Calculations on an In atom (bonded to 4 O at 1.98 to 2.22 Å) in amorphous mixed oxide of indium, gallium and zinc in the atomic proportions 5:1:6 (defect-free, melt-quenched sample 3) with LAK on r²SCAN geometries (remark: such values missed their lab check, which had only other elements; a learned potential made the glass) yield a quadrupole coupling C_Q of ¹¹⁵In of -456 MHz.
Calculations on an In atom (bonded to 5 O; to 6 O without the defect; 2.52 Å from the defect) at interstitial H (charge -1; as a hydroxyl; nearest metals Ga at 2.4 Å, In at 2.5 Å, In at 2.8 Å, In at 3.2 Å and Zn at 3.3 Å) in amorphous InGaZnO4 (cooled at 3 K/ps) with LAK on r²SCAN geometries (remark: such values missed their lab check, which had only other elements; a learned potential made the glass; it may ionize in a larger cell; metals trap two of the electrons, and in HSE06 such forms are almost never as stable as charge +1; includes a lasting rearrangement of the glass) yield a quadrupole coupling C_Q of ¹¹⁵In of -205 MHz.